RuO$_{2}$ in No. 205 | r2SCAN+D3 | spin moment of Ru 0.52 μB